First-principles data

Task: estimate the PBE result for ZrTiPtSe6 in R3 (remark: doubtful: the gap is so narrow that the bands may be inverted).
Answer: m$_e$* 1.01 m_e

Task: estimate the PBEsol result for WGePbO$_6$ in P2 (pressurized to 2 GPa) (remark: doubtful).
Answer: m$_e$* 1.87 m_e